Crystal	Symmetry	Case	Functional	Result
ThSi2-type yttrium disilicide	-	-	vdW-DF3-opt2	electronic DOS in a window of about ±0.2 eV centered on the Fermi energy 0.377 states/eV per atom
tetragonal RbGeTe₂	I4/mcm	in the RbSnTe₂ lattice	DFT (r2SCAN)	electronic DOS in a window of about ±0.2 eV centered on the Fermi energy 0.415 states/eV per atom
hexagonal ZrNi₂Sb	P6₃/mmc	-	AM05	electronic DOS in a window of about ±0.2 eV centered on the Fermi energy 0.734 states/eV per atom
HfTaS3Se	Cm	-	r2SCAN+D3(BJ)	electronic DOS in a window of about ±0.2 eV centered on the Fermi energy 0.344 states/eV per atom
rhombohedral HfTa₃C₃Si	R3m	-	DFT-PBEsol	electronic DOS in a window of about ±0.2 eV centered on the Fermi energy 0.458 states/eV per atom
VW2Si6	Immm	-	DFT (r2SCAN)	electronic DOS in a window of about ±0.2 eV centered on the Fermi energy 0.286 states/eV per atom
orthorhombic Co₃Cu₃Sn₂	Amm2	-	WC	electronic DOS in a window of about ±0.2 eV centered on the Fermi energy 0.912 states/eV per atom; spin polarization near the Fermi level -35.17 %; maximum site-projected spin moment 0.883 Bohr magnetons
Ti5W	Amm2	-	hybrid DFT (HSE06)	electronic DOS in a window of about ±0.2 eV centered on the Fermi energy 0.760 states/eV per atom